DFT results

1. reaction Rh(acac)(cod)* → Rh(cod)* + acac* on Rh(111) precovered with 2.5 CH3 per nm², 1.57 nm² cell, acac: acetylacetonate, cod: 1,5-cyclooctadiene: r2SCAN+rVV10//rev-vdW-DF2 (remark: the same calculation in rev-vdW-DF2 missed its lab check on clean surfaces' barriers; the layer rearranges into a higher form than its reference, and a lower one may exist; the search may have missed a lower arrangement of the layer; DFT didn't follow the whole path; the slab's lower magnetic state isn't used) activation barrier from the adsorbed reactant 0.58 eV
2. Co(PF3)4–H bond-breaking step CoH(PF3)4* → Co(PF3)4* + H* on Si-terminated CoSi2(111) with 2.7 N(CH3)2 nm⁻² preadsorbed, surface cell area 1.49 nm²: r2SCAN+rVV10//rev-vdW-DF2 (remark: the same calculation in rev-vdW-DF2 missed its lab check on clean surfaces' barriers) activation barrier from the adsorbed reactant 0.24 eV, energy of the transition state relative to the gas-phase reactant -0.69 eV, energy of the transition state less that on the clean surface, both relative to the gas -1.05 eV
3. reaction Ni(CH2CHCH2)(Cp)* → Ni(cyclo[CCHCHCHCH])(CH2CHCH2)* + H* on Al/Ni-terminated NiAl(110) precovered with 2.1 CH3CH(CH2)CH3 per nm², surface cell area 0.94 nm²: RPBE//rev-vdW-DF2 (remark: the reactant is unbound in this method, so this means little) activation barrier from the adsorbed reactant 1.46 eV
4. dissociation of adsorbed SiH2I2 into SiH2I* and I* on Si-terminated WSi2(112) (tetragonal phase) bearing 4.0 N(CH3)2 per nm², surface cell area 1.24 nm²: optB88-vdW//rev-vdW-DF2 (remark: the same calculation in rev-vdW-DF2 missed its lab check on clean surfaces' barriers; the barrier may be too high, as the path starts above the reactants' lowest state; the saddle has no imaginary mode on a rigid slab; the layer rearranges into a higher form than its reference, and a lower one may exist) activation barrier from the adsorbed reactant 0.84 eV, reverse activation barrier from the separately adsorbed products 1.77 eV, energy of the transition state relative to the gas-phase reactant 0.32 eV
5. CCHCHC(O)CCHCHC(a) → CCHCHCCCHCHC(a) + O(a) on the Pt(111) facet: RPBE//rev-vdW-DF2 activation barrier from the adsorbed reactant 1.32 eV
6. reaction Ru(EtCp)2* → Ru(cyclo[C(CHCH3)CHCHCHCH])(EtCp)* + H* on Al-terminated RuAl(100) precovered with 22.3 Ru per nm², surface cell area 1.61 nm²: optB88-vdW//rev-vdW-DF2 (remark: the same calculation in rev-vdW-DF2 missed its lab check on clean surfaces' barriers; an adsorbate's ring lies on the surface, and has nearly left its metal; it may split as it lands; the search may have missed a lower arrangement of the layer) activation barrier from the adsorbed reactant 0.12 eV
7. the reaction Ru(C2H5)Cp(CO)* → Ru(C2H5)(CO)* + (Cp)* on Ru(10-11): rev-vdW-DF2 (remark: this method missed its lab check; a bond is so stretched that an adsorbate may be little more than its pieces; only an estimate, as no saddle converged) activation barrier from the adsorbed reactant 0.10 eV
8. SiH2Cl2(ads) → SiHCl2(ads) + H(ads) on Si-terminated RhSi(011), MnP structure with axes b < a < c, at an F precoverage of 10.1 nm⁻², surface cell area 1.58 nm²: optB88-vdW//rev-vdW-DF2 (remark: the same calculation in rev-vdW-DF2 missed its lab check on clean surfaces' barriers; the surface itself rearranges; the layer rearranges into a lower form than its reference; the layer has a lower arrangement that the search missed; counts from the reactant's rearranged layer; may include a further rebuilding of the surface) activation barrier from the adsorbed reactant 0.13 eV
9. Mo(PF3)3_ads → Mo(PF3)2_ads + PF3_ads on Mo2N(001) (β phase, Mo/N surface termination): rev-vdW-DF2 (remark: this method missed its lab check; an earlier saddle may be higher; further bonds break past the saddle) activation barrier from the adsorbed reactant 0.32 eV
10. cleavage of adsorbed CH3 to adsorbed CH2 plus adsorbed H on Ni/Si-terminated NiSi(111) precovered to 5.2 CH3 per nm², surface cell area 1.16 nm²: r2SCAN+rVV10//rev-vdW-DF2 (remark: the same calculation in rev-vdW-DF2 missed its lab check on clean surfaces' barriers) activation barrier from the adsorbed reactant 0.81 eV, energy of the transition state less that on the clean surface, both relative to the gas 0.53 eV
11. reaction Hf(N(CH3)2)3(NH3)(Cp)* → Hf(N(CH3)2)2(NH3)(Cp)* + N(CH3)2* on Hf/N-terminated HfN(100): optB88-vdW//rev-vdW-DF2 (remark: the same calculation in rev-vdW-DF2 missed its lab check) activation barrier from the adsorbed reactant 0.71 eV
12. reaction OH* → H* + O* on Si/Ti-terminated C54-TiSi2(131) (axes a < b < c): RPBE//rev-vdW-DF2 (remark: the surface itself rearranges) activation barrier from the adsorbed reactant 1.06 eV
13. elementary step cyclo[CH(O)CHCHCHCHCH]* → cyclo[CCHCHCH(O)CHCH]* + H* on the Ir(100) surface: rev-vdW-DF2 (remark: this method missed its lab check) activation barrier from the adsorbed reactant 0.60 eV
14. loss of one F atom from adsorbed SiF2I2 to the surface, forming SiFI2* and F*, on Si-terminated Mo5Si3(110): rev-vdW-DF2 (remark: this method missed its lab check; the path may rise further; only an estimate, as no saddle converged) activation barrier from the adsorbed reactant 0.09 eV, energy of the transition state relative to the gas-phase reactant -0.49 eV
15. cleavage of AlBrI2* into AlBrI* + I* on a D0₂₃ ZrAl3(110) slab terminated by Al: rev-vdW-DF2 (remark: this method missed its lab check; the saddle is mainly another motion than the bond's breaking) activation barrier from the adsorbed reactant 0.01 eV, energy of the transition state relative to the gas-phase reactant -2.56 eV
16. TiCl3* dissociation to TiCl2* + Cl* on the Ti5Si3(0001) surface exposing both Si and Ti: r2SCAN+rVV10//rev-vdW-DF2 (remark: the same calculation in rev-vdW-DF2 missed its lab check; run without spin, with rev-vdW-DF2's change with spin added; the program warned about an electronic state) activation barrier from the adsorbed reactant 0.42 eV